Relaxed structures from a DFT study of Sc on Al's site next to Y on Al's site in AlN (P63mc)

They can include metastable forms and reference structures, such as a clean host or a free molecule. Learned potentials proposed many of the starting structures, and made any amorphous part.

A periodic cell (Al148N150ScY), relaxed in HSEsol:
300
Lattice="15.4668 0 0 -7.7334 13.3947 0 0 0 14.8366" pbc="T T T"
Al 0.003 1.789 0.001
Al 3.089 1.79 0.001
Al 12.396 1.847 0.001
Al -1.539 4.477 0.003
Al 1.547 4.461 0.001
Al 4.636 4.464 -0.001
Al 7.722 4.479 0.003
Al -0.014 7.119 -0.001
Al 6.192 7.128 0.003
Al -6.173 12.504 0.003
Al -3.123 12.504 -0.001
Al 6.25 12.493 0.001
N 1.544 9.54 1.8
N -0.247 12.642 1.8
N 0.006 1.79 1.89
N 3.084 1.792 1.89
N 6.148 1.837 1.887
N 9.274 1.786 1.893
N 12.409 1.839 1.89
N -1.544 4.465 1.893
N 1.546 4.455 1.89
N 4.636 4.463 1.889
N 7.73 4.471 1.896
N 10.825 4.47 1.892
N -3.097 7.143 1.892
N -0.027 7.084 1.889
N 3.117 7.086 1.887
N 6.19 7.139 1.896
N 9.279 7.144 1.89
N -4.643 9.822 1.892
N -1.54 9.828 1.89
N 4.636 9.819 1.893
N 7.736 9.82 1.893
N -6.186 12.505 1.893
N -3.159 12.51 1.889
N 6.249 12.507 1.89
N 3.316 12.632 1.853
Y 1.523 11.596 2.409
Al 1.545 0.894 2.473
Al 4.626 0.901 2.468
Al 13.929 0.899 2.471
Al 7.677 0.952 2.469
Al 10.875 0.957 2.478
Al -0.001 3.572 2.473
Al 3.092 3.572 2.472
Al 6.176 3.595 2.479
Al 9.277 3.58 2.476
Al 12.381 3.597 2.482
Al -1.563 6.233 2.481
Al 1.546 6.236 2.468
Al 4.653 6.232 2.479
Al 7.737 6.254 2.477
Al 10.822 6.255 2.473
Al -0.025 8.85 2.47
Al -3.096 8.93 2.471
Al 3.115 8.853 2.469
Al 6.191 8.925 2.476
Al 9.28 8.926 2.473
Al -4.665 11.605 2.481
Al -1.63 11.628 2.47
Al 4.718 11.62 2.478
Al 7.758 11.604 2.482
N 1.546 0.893 4.364
N 4.638 0.894 4.363
N 7.73 0.894 4.368
N 10.83 0.902 4.375
N 13.919 0.893 4.368
N -0.001 3.573 4.364
N 3.093 3.573 4.364
N 6.185 3.577 4.369
N 9.279 3.572 4.367
N 12.373 3.579 4.372
N 4.643 6.248 4.369
N -1.552 6.25 4.371
N 1.546 6.25 4.363
N 7.735 6.253 4.366
N 10.825 6.253 4.363
N -3.092 8.932 4.363
N 0.002 8.927 4.367
N 3.091 8.928 4.368
N 6.185 8.93 4.367
N 9.28 8.929 4.363
N -4.644 11.606 4.371
N -1.548 11.613 4.367
N 4.649 11.608 4.375
N 7.738 11.606 4.372
N 1.546 11.609 4.594
Al 0 1.787 4.944
Al 3.091 1.787 4.945
Al 6.181 1.791 4.95
Al 1.546 4.464 4.945
Al 7.732 4.467 4.948
Al 10.825 4.469 4.948
Al -3.096 7.146 4.947
Al 3.094 7.138 4.95
Al 6.187 7.143 4.948
Al 9.28 7.145 4.947
Al -4.641 9.821 4.947
Al -1.545 9.825 4.948
Al 7.735 9.821 4.948
Al 9.279 1.786 4.955
Al 12.377 1.793 4.956
Al -1.545 4.466 4.951
Al 4.637 4.464 4.951
Al -0.002 7.138 4.95
Al 1.547 9.797 5.015
Al 4.639 9.823 4.954
Al -6.186 12.504 4.951
Al -3.1 12.504 4.95
Al -0.023 12.516 5.015
Al 3.118 12.517 5.004
Al 6.194 12.502 4.956
N 0.001 1.788 6.833
N 3.092 1.787 6.834
N 6.183 1.79 6.839
N 12.373 1.79 6.847
N -1.546 4.465 6.838
N 1.546 4.464 6.834
N 4.637 4.464 6.838
N 7.732 4.467 6.836
N 10.825 4.468 6.836
N -3.096 7.145 6.835
N -0.002 7.141 6.839
N 3.094 7.14 6.838
N 6.187 7.143 6.836
N 9.28 7.145 6.836
N -4.641 9.822 6.835
N -1.546 9.824 6.841
N 7.735 9.821 6.836
N -6.187 12.504 6.838
N -3.098 12.503 6.839
N 6.189 12.501 6.847
N 9.28 1.784 6.85
N 1.546 9.799 6.891
N 4.638 9.825 6.85
N -0.022 12.514 6.891
N 3.116 12.516 6.886
Al 1.546 0.895 7.417
Al 4.636 0.895 7.418
Al 7.726 0.905 7.439
Al 10.831 0.9 7.448
Al 13.924 0.896 7.417
Al 0.001 3.572 7.418
Al 3.091 3.572 7.418
Al 6.185 3.576 7.418
Al 9.279 3.577 7.417
Al 12.373 3.578 7.418
Al 1.546 6.248 7.418
Al 4.641 6.249 7.418
Al -1.55 6.25 7.417
Al 7.734 6.252 7.418
Al 10.825 6.253 7.419
Al -3.096 8.929 7.417
Al -0.009 8.921 7.438
Al 3.099 8.919 7.439
Al 6.19 8.928 7.416
Al 9.28 8.929 7.419
Al -4.643 11.608 7.417
Al -1.56 11.607 7.438
Al 1.55 11.612 7.413
Al 4.647 11.61 7.448
Al 7.738 11.607 7.417
N 1.546 0.894 9.306
N 4.636 0.895 9.305
N 7.727 0.9 9.322
N 10.827 0.893 9.344
N 13.925 0.897 9.302
N 0 3.572 9.306
N 3.092 3.572 9.307
N 6.185 3.575 9.306
N 9.279 3.58 9.302
N 12.372 3.579 9.304
N 1.546 6.248 9.305
N 4.641 6.25 9.306
N -1.551 6.251 9.304
N 7.734 6.252 9.305
N 10.825 6.253 9.308
N -3.099 8.928 9.305
N -0.008 8.925 9.322
N 3.095 8.922 9.322
N 6.193 8.926 9.302
N 9.28 8.929 9.308
N -4.643 11.607 9.304
N -1.556 11.606 9.322
N 1.551 11.612 9.327
N 4.639 11.611 9.344
N 7.737 11.606 9.304
Al 0.002 1.788 9.891
Al 3.091 1.787 9.891
Al 6.177 1.792 9.891
Al 9.272 1.8 9.885
Al 12.385 1.796 9.884
Al -1.546 4.467 9.887
Al 1.546 4.463 9.891
Al 4.638 4.465 9.889
Al 7.731 4.468 9.888
Al 10.825 4.468 9.89
Al -3.096 7.144 9.889
Al -0.002 7.135 9.888
Al 3.093 7.134 9.891
Al 6.188 7.142 9.888
Al 9.279 7.144 9.891
Al -4.642 9.822 9.889
Al -1.556 9.818 9.892
Al 1.544 9.819 9.89
Al 4.647 9.81 9.885
Al 7.735 9.822 9.89
Al -6.186 12.503 9.886
Al -3.103 12.506 9.888
Al -0.005 12.503 9.89
Al 3.088 12.5 9.934
Al 6.2 12.509 9.884
N 0.003 1.789 11.781
N 3.09 1.788 11.78
N 6.174 1.793 11.776
N 9.264 1.809 11.761
N 12.394 1.803 11.762
N -1.543 4.468 11.773
N 1.546 4.462 11.78
N 4.637 4.464 11.776
N 7.728 4.47 11.775
N 10.825 4.468 11.78
N -3.096 7.143 11.779
N -0.002 7.129 11.771
N 3.092 7.131 11.776
N 6.188 7.138 11.775
N 9.279 7.144 11.78
N -4.643 9.823 11.778
N -1.558 9.817 11.773
N 1.541 9.809 11.786
N 4.65 9.799 11.761
N 7.734 9.822 11.78
N -6.183 12.506 11.773
N -3.108 12.509 11.771
N -0.015 12.505 11.786
N 6.211 12.513 11.762
N 3.089 12.5 11.883
Al 7.726 0.909 12.344
Al 10.827 0.962 12.327
Al -0.019 8.91 12.344
Al 3.103 8.917 12.344
Al -1.574 11.604 12.344
Al 4.699 11.576 12.327
Al 1.547 0.893 12.362
Al 4.634 0.895 12.362
Al 13.924 0.897 12.361
Al -0.001 3.574 12.362
Al 3.092 3.572 12.362
Al 6.183 3.577 12.36
Al 9.273 3.587 12.365
Al 12.379 3.585 12.361
Al -1.55 6.248 12.36
Al 1.545 6.246 12.362
Al 4.642 6.247 12.36
Al 7.732 6.251 12.363
Al 10.825 6.253 12.364
Al -3.101 8.927 12.365
Al 6.196 8.918 12.365
Al 9.28 8.929 12.364
Al -4.645 11.609 12.36
Al 1.497 11.581 12.385
Al 7.747 11.608 12.361
N 7.728 0.924 14.226
N 10.83 1.098 14.185
N 6.182 3.582 14.248
N 12.389 3.615 14.247
N -1.556 6.247 14.246
N 4.646 6.243 14.248
N -0.046 8.881 14.221
N 3.116 8.911 14.226
N 4.819 11.511 14.186
N -4.649 11.605 14.246
N -1.613 11.595 14.221
N 7.778 11.602 14.247
N 1.547 0.894 14.254
N 4.635 0.896 14.254
N 13.917 0.893 14.256
N 0 3.573 14.254
N 3.092 3.572 14.252
N 9.263 3.614 14.254
N 1.545 6.246 14.254
N 7.735 6.253 14.252
N 10.825 6.258 14.253
N -3.104 8.925 14.255
N 6.213 8.896 14.254
N 9.284 8.926 14.253
N 1.399 11.525 14.302
Sc 3.152 12.537 14.67
Al 6.175 1.802 14.833
Al 9.261 1.837 14.829
Al 10.827 4.476 14.834
Al -3.096 7.142 14.835
Al 3.1 7.127 14.833
Al 9.279 7.144 14.834
Al 1.517 9.712 14.788
Al -4.643 9.823 14.835
Al -1.556 9.819 14.823
Al 4.674 9.782 14.829
Al 7.742 9.819 14.834
Al -0.112 12.533 14.789

A periodic cell (Al148N150ScY, charge -1, net moment 1 μB), relaxed in HSEsol:
300
Lattice="15.4668 0 0 -7.7334 13.3947 0 0 0 14.8366" pbc="T T T"
Al -0.001 1.784 -0.001
Al 3.087 1.787 0.001
Al 9.263 1.813 0.003
Al -1.529 4.484 0.007
Al 1.546 4.457 0.001
Al 4.621 4.478 0.005
Al 7.724 4.474 0.003
Al -3.097 7.132 0.001
Al -0.008 7.118 0.006
Al 3.096 7.126 0.003
Al 6.194 7.119 0.004
Al 9.28 7.141 -0.001
Al -6.175 12.505 0.006
N -0.004 1.785 1.892
N 3.09 1.787 1.893
N 6.183 1.793 1.892
N 9.28 1.813 1.927
N 12.369 1.791 1.889
N -1.541 4.468 1.899
N 1.545 4.463 1.893
N 4.631 4.468 1.897
N 7.724 4.473 1.899
N 10.831 4.472 1.897
N -3.093 7.14 1.894
N 0 7.14 1.899
N 3.091 7.143 1.897
N 6.184 7.138 1.896
N 9.279 7.144 1.893
N -4.642 9.823 1.892
N -1.553 9.818 1.896
N 1.546 9.827 1.893
N 4.645 9.82 1.894
N 7.733 9.822 1.891
N -6.187 12.505 1.897
N -3.107 12.502 1.897
N 6.193 12.497 1.892
N -0.031 12.503 2.077
N 3.118 12.503 2.169
Al 1.544 0.894 2.473
Al 4.642 0.892 2.472
Al 7.738 0.911 2.517
Al 10.817 0.924 2.546
Al 13.912 0.889 2.471
Al -0.001 3.57 2.475
Al 3.09 3.571 2.475
Al 6.182 3.577 2.475
Al 9.278 3.59 2.482
Al 12.374 3.577 2.475
Al 1.546 6.249 2.475
Al -1.547 6.252 2.479
Al 4.637 6.252 2.477
Al 7.732 6.254 2.476
Al 10.827 6.254 2.473
Al -3.096 8.926 2.472
Al -0.002 8.933 2.475
Al 3.092 8.936 2.475
Al 6.189 8.924 2.474
Al 9.28 8.929 2.47
Al -4.645 11.608 2.476
Al -1.575 11.598 2.513
Al 4.672 11.592 2.544
Al 7.738 11.607 2.476
Al 1.532 11.613 2.554
N 1.545 0.894 4.363
N 4.637 0.894 4.366
N 7.73 0.917 4.407
N 10.827 0.929 4.426
N 13.918 0.892 4.368
N 0 3.572 4.364
N 3.09 3.572 4.364
N 6.181 3.579 4.367
N 9.278 3.59 4.377
N 12.377 3.578 4.367
N 1.546 6.248 4.364
N -1.549 6.252 4.367
N 4.639 6.252 4.365
N 7.733 6.256 4.365
N 10.826 6.256 4.364
N -3.099 8.925 4.364
N -0.003 8.927 4.37
N 3.094 8.929 4.371
N 6.19 8.924 4.366
N 9.279 8.93 4.362
N -4.647 11.607 4.367
N -1.577 11.596 4.402
N 1.535 11.588 4.437
N 4.676 11.589 4.423
N 7.738 11.608 4.367
Al 0 1.787 4.943
Al 3.09 1.787 4.944
Al -1.545 4.468 4.945
Al 1.545 4.464 4.946
Al 4.635 4.467 4.945
Al 7.728 4.473 4.946
Al 10.828 4.472 4.946
Al -3.096 7.144 4.946
Al -0.001 7.141 4.943
Al 3.092 7.142 4.942
Al 6.187 7.142 4.946
Al 9.28 7.146 4.946
Al -4.642 9.822 4.945
Al 7.734 9.821 4.945
Al -6.187 12.502 4.946
Al -0.015 12.503 4.94
Al 3.1 12.502 4.921
Al 6.177 1.795 4.956
Al 9.275 1.808 4.974
Al 12.381 1.798 4.966
Al -1.554 9.815 4.956
Al 1.543 9.812 4.971
Al 4.647 9.81 4.966
Al -3.106 12.503 4.957
Al 6.201 12.503 4.967
N 0.004 1.789 6.831
N 3.088 1.789 6.832
N 6.174 1.794 6.841
N -1.544 4.467 6.833
N 1.545 4.464 6.834
N 4.635 4.467 6.833
N 7.728 4.471 6.833
N 10.829 4.472 6.832
N -3.095 7.144 6.835
N -0.001 7.138 6.83
N 3.092 7.137 6.829
N 6.186 7.142 6.835
N 9.28 7.145 6.836
N -4.642 9.822 6.835
N -1.552 9.817 6.841
N 7.736 9.821 6.834
N -6.187 12.503 6.834
N -3.103 12.505 6.843
N -0.008 12.504 6.841
N 3.098 12.503 6.833
N 9.277 1.797 6.859
N 12.383 1.794 6.85
N 1.545 9.814 6.857
N 4.644 9.815 6.85
N 6.196 12.504 6.852
Al 1.546 0.894 7.417
Al 4.632 0.895 7.416
Al 7.724 0.895 7.41
Al 10.83 0.891 7.411
Al 13.928 0.897 7.418
Al 0 3.572 7.417
Al 3.091 3.572 7.417
Al 6.183 3.58 7.415
Al 9.279 3.586 7.414
Al 12.374 3.582 7.417
Al 1.545 6.249 7.416
Al -1.547 6.251 7.416
Al 4.639 6.251 7.416
Al 7.733 6.253 7.42
Al 10.826 6.253 7.421
Al -3.098 8.928 7.421
Al -0.007 8.922 7.414
Al 3.096 8.919 7.414
Al 6.192 8.926 7.42
Al 9.28 8.929 7.42
Al -4.644 11.607 7.419
Al -1.551 11.608 7.413
Al 1.547 11.615 7.41
Al 4.638 11.61 7.415
Al 7.739 11.605 7.42
N 1.546 0.893 9.305
N 4.629 0.894 9.297
N 7.721 0.899 9.295
N 10.833 0.894 9.305
N 13.932 0.896 9.296
N 0 3.572 9.306
N 3.091 3.572 9.306
N 6.184 3.583 9.299
N 9.279 3.591 9.293
N 12.373 3.586 9.299
N 1.546 6.248 9.304
N -1.548 6.251 9.303
N 4.64 6.251 9.304
N 7.734 6.253 9.307
N 10.826 6.254 9.309
N -3.099 8.927 9.307
N -0.011 8.918 9.29
N 3.1 8.915 9.289
N 6.196 8.924 9.304
N 9.281 8.929 9.309
N -4.644 11.605 9.305
N -1.553 11.606 9.302
N 1.548 11.613 9.317
N 4.641 11.607 9.312
N 7.741 11.603 9.303
Al 1.546 9.801 9.848
Al 0.003 1.787 9.893
Al 3.09 1.786 9.892
Al 6.172 1.796 9.87
Al 9.274 1.8 9.85
Al 12.387 1.797 9.863
Al -1.546 4.468 9.889
Al 1.546 4.465 9.891
Al 4.637 4.467 9.889
Al 7.732 4.467 9.892
Al 10.825 4.468 9.894
Al -3.094 7.143 9.893
Al -0.001 7.141 9.889
Al 3.093 7.139 9.89
Al 6.187 7.141 9.891
Al 9.28 7.144 9.894
Al -4.64 9.822 9.894
Al -1.547 9.818 9.883
Al 4.641 9.81 9.872
Al 7.735 9.821 9.894
Al -6.185 12.501 9.89
Al -3.098 12.504 9.883
Al -0.012 12.51 9.883
Al 3.1 12.507 9.906
Al 6.197 12.505 9.873
N 6.153 1.809 11.743
N 9.269 1.817 11.714
N 12.409 1.812 11.734
N 1.547 9.767 11.709
N 4.642 9.791 11.748
N 6.214 12.511 11.75
N 0.005 1.788 11.782
N 3.087 1.788 11.78
N -1.539 4.471 11.774
N 1.545 4.462 11.78
N 4.631 4.469 11.775
N 7.729 4.467 11.779
N 10.827 4.466 11.782
N -3.094 7.14 11.78
N -0.001 7.132 11.774
N 3.092 7.131 11.777
N 6.187 7.135 11.777
N 9.28 7.143 11.782
N -4.639 9.822 11.783
N -1.545 9.809 11.765
N 7.735 9.82 11.783
N -6.182 12.504 11.775
N -3.107 12.509 11.763
N -0.023 12.521 11.775
N 3.109 12.514 11.823
Al 7.72 0.947 12.311
Al 10.832 0.974 12.295
Al 1.521 11.551 12.275
Al 4.695 11.573 12.325
Al 1.547 0.891 12.364
Al 4.638 0.894 12.358
Al 13.92 0.893 12.352
Al -0.001 3.572 12.363
Al 3.092 3.572 12.362
Al 6.178 3.58 12.363
Al 9.276 3.574 12.38
Al 12.381 3.583 12.362
Al 1.545 6.247 12.363
Al 4.639 6.249 12.364
Al 7.733 6.248 12.368
Al 10.827 6.25 12.368
Al -1.546 6.251 12.364
Al -3.091 8.926 12.369
Al 0.001 8.92 12.359
Al 3.091 8.921 12.353
Al 6.19 8.919 12.365
Al 9.282 8.928 12.368
Al -4.64 11.61 12.366
Al -1.572 11.595 12.357
Al 7.743 11.608 12.363
N 10.859 1.206 14.12
N 1.453 11.354 14.072
N 7.683 1.114 14.15
N -1.694 11.529 14.209
N 4.879 11.462 14.16
N 1.544 0.895 14.257
N 4.626 0.895 14.254
N 13.919 0.888 14.253
N 0.002 3.569 14.256
N 3.087 3.571 14.255
N 6.154 3.621 14.253
N 9.269 3.627 14.266
N 12.408 3.638 14.251
N -1.547 6.249 14.254
N 1.546 6.238 14.257
N 4.637 6.248 14.255
N 7.737 6.251 14.255
N 10.825 6.255 14.256
N -3.112 8.9 14.256
N -0.033 8.867 14.251
N 3.114 8.89 14.251
N 6.223 8.876 14.253
N 9.285 8.923 14.256
N -4.663 11.605 14.253
N 7.788 11.601 14.251
Al 6.153 1.844 14.826
Al 12.403 1.869 14.823
Al 10.826 4.473 14.835
Al 1.526 9.729 14.824
Al -4.639 9.82 14.833
Al -1.568 9.8 14.829
Al 4.686 9.768 14.826
Al 7.741 9.815 14.83
Al -3.125 12.49 14.834
Al 6.251 12.476 14.827
Sc 0.026 12.572 14.822
Y 3.076 12.553 14.794
